DFT results

crystal  symmetry  functional  average volume per atom [Å3/atom]
La6NiSn2  Fm-3m  DFT (r2SCAN)  31.0